CaBr2 in Pnnm, on the lattice of CaCl2 by PBEsol -> shear modulus (Hill average) 8.54 GPa, Young's modulus (Hill average) 24.16 GPa, Poisson's ratio (Hill average) 0.414, longitudinal speed of sound in a polycrystal 3.816 km/s, transverse speed of sound in a polycrystal 1.462 km/s
cubic lutetium zinc sulfide (Lu$_2$ZnS$_4$) in Fd$\bar{3}$m by PET-OMat-S+D3(BJ) (machine-learned potential) -> shear modulus (Hill average) 30.77 GPa, Young's modulus (Hill average) 81.17 GPa, elastic constant C11 104.4 GPa, elastic constant C12 59.98 GPa, elastic constant C44 38.27 GPa, Poisson's ratio (Hill average) 0.319
orthorhombic TiTaWAl$_9$ intermetallic in Fmm2 by PET-OMat-S (machine-learned potential) -> shear modulus (Hill average) 88.94 GPa, Young's modulus (Hill average) 216.2 GPa, Poisson's ratio (Hill average) 0.215, longitudinal speed of sound in a polycrystal 6.491 km/s, transverse speed of sound in a polycrystal 3.911 km/s, elastic Debye temperature 515.3 K
rhombohedral Zn$_5$Hg$_2$S$_6$Se in R3m by Stillinger-Weber (force field) -> shear modulus (Hill average) 25.99 GPa, Young's modulus (Hill average) 70.46 GPa, elastic constant C11 117.5 GPa, elastic constant C12 61.71 GPa, elastic constant C13 62.16 GPa, elastic constant C33 125.9 GPa
rhombohedral La$_3$Ir$_8$Ag intermetallic in R3m by PET-MAD-S 1.6 (machine-learned potential) -> shear modulus (Hill average) 51.22 GPa, Young's modulus (Hill average) 139.6 GPa, elastic constant C11 239.6 GPa, elastic constant C12 139.9 GPa, elastic constant C13 121.6 GPa, elastic constant C33 275.9 GPa
cubic RbCsGeI$_6$ in F$\bar{4}$3m by PET-OMat-S (machine-learned potential) -> shear modulus (Hill average) 3.50 GPa, Young's modulus (Hill average) 9.50 GPa, elastic constant C11 13.32 GPa, elastic constant C12 9.96 GPa, elastic constant C44 5.69 GPa
orthorhombic CoNiAl$_2$ intermetallic in Imm2 by MACE-MPA-0 (machine-learned potential) -> shear modulus (Hill average) 86.54 GPa, Young's modulus (Hill average) 223.3 GPa, Poisson's ratio (Hill average) 0.290, longitudinal speed of sound in a polycrystal 6.971 km/s, transverse speed of sound in a polycrystal 3.788 km/s, elastic Debye temperature 552.5 K
In2PAs in Pmn21 by PET-OMat-S+D3(BJ) (machine-learned potential) -> shear modulus (Hill average) 28.18 GPa, Young's modulus (Hill average) 72.86 GPa, Poisson's ratio (Hill average) 0.292, Vickers hardness (empirical estimate) 4.256 GPa, longitudinal speed of sound in a polycrystal 4.317 km/s, transverse speed of sound in a polycrystal 2.338 km/s
TaW in Cmmm by SevenNet-l3i5 (machine-learned potential) -> shear modulus (Hill average) 58.86 GPa, Young's modulus (Hill average) 163.8 GPa, Poisson's ratio (Hill average) 0.391, longitudinal speed of sound in a polycrystal 4.316 km/s, transverse speed of sound in a polycrystal 1.823 km/s, elastic Debye temperature 238.2 K
trigonal lutetium copper bismuth iodide (LuCuBiI) in P3m1 by PET-OMat-S+D3(BJ) (machine-learned potential) -> shear modulus (Hill average) 1.90 GPa, Young's modulus (Hill average) 5.60 GPa, elastic constant C11 39.35 GPa, elastic constant C12 36.77 GPa, elastic constant C13 28.59 GPa, elastic constant C33 34.74 GPa
monoclinic Ag$_2$CuIn$_3$Sn$_2$ intermetallic in Pm by PET-OMAD-S (machine-learned potential) -> shear modulus (Hill average) 14.36 GPa, Young's modulus (Hill average) 39.87 GPa
In3GaAlAs5 in R3m by MACE-MPA-0+D3(BJ) (machine-learned potential) -> shear modulus (Hill average) 23.00 GPa, Young's modulus (Hill average) 61.35 GPa, elastic constant C11 100.4 GPa, elastic constant C12 44.95 GPa, elastic constant C13 37.04 GPa, elastic constant C33 114.2 GPa